Calculated properties

Si on Ga's site next to a vacancy of N in wurtzite GaN [P63mc] (net spin 1 μB at charge +3 and 0 μB at charge +2, in a metastable form at charge +2) was studied in DD-r2SCAN (remark: one charge is never the lowest (negative U); the pair isn't bound at some charges), where its mass-weighted displacement ΔQ between the charge states (+3/+2) equals 3.65 amu^½ Å and its largest displacement of an atom between the charge states (+3/+2) equals 0.24 Å.
Within HISS, a vacancy on the Hf sublattice in monoclinic HfO$_2$ [P2$_1$/c] (net spin 1 μB at charge +1 and 0 μB at charge 0) (remark: the same atoms are lower as another defect) is found to have a mass-weighted displacement ΔQ between the charge states (+1/0) of 3.22 amu^½ Å and a largest displacement of an atom between the charge states (+1/0) of 0.21 Å.
Interstitial Si in beta-Si$_3$N$_4$ [P6$_3$/m] (net spin 1 μB at charge -3 and 0 μB at charge -4, in a metastable form at charge -4) was studied in HSE06 (remark: an unsure charge correction), where its mass-weighted displacement ΔQ between the charge states (-3/-4) equals 0.98 amu^½ Å and its largest displacement of an atom between the charge states (-3/-4) equals 0.07 Å.
Within r2SCAN, O in an interstitial position in 4H-SiC (net spin 1 μB at charge +1 and 0 μB at charge 0, in a metastable form at charge 0) is found to have a mass-weighted displacement ΔQ between the charge states (+1/0) of 3.68 amu^½ Å and a largest displacement of an atom between the charge states (+1/0) of 0.46 Å.